| Compound | Theory | Remark | W_sep [J/m^2] |
|---|---|---|---|
| WC-type ZrTe (11-20) grown on trigonal BaZnO2 (10-10) | r2SCAN+rVV10 | this method failed a lab check: work of separation | 2.27 |